{"formula": "Sn2SiGe3", "sg": "Imm2", "case": "-1% (001) biaxial strain", "xc": "DFT-PBEsol", "electronic DOS in a window of about ±0.2 eV centered on the Fermi energy [states/eV per atom]": 0.058, "elastic strain energy [meV atom⁻¹]": 1.804, "mean biaxial stress (tension positive) [GPa]": -1.040}
{"formula": "ordered Hf0.5Ti0.5O2", "sg": "C2/m", "case": "-1.2% (001) biaxial strain", "xc": "MACE-MPA-0 (machine-learned potential)", "cell volume per atom [Å³/atom]": 12.8}